DFT results

r²SCAN gives the •Si≡Si3 defect near the SiO2/Si(001) interface in model 3 (0.8 Å into the Si from interface 2, total charge 0, reaction: Si• + HF → Si-F + H) (remark: one path at one site in one model; the released atom ends up bonded, not free; the products have a lower arrangement; not checked against measurements) an energy of the final state relative to the neutral dangling bond alone and HF in the gas of -0.50 eV.